Computed values

PET-OMat-S (machine-learned potential) gives Ba₂Sr₆Ca in C2/m, monoclinic an atomic volume of 55.5 Å³/atom.

hybrid DFT (HSE06) predicts that V₂TaNbO₈(010) in Immm, orthorhombic (9.8 Å film) (remark: doubtful: the run may have ended in a false, metastable or unconverged electronic or spin state) has an electron work function of 4.79 eV.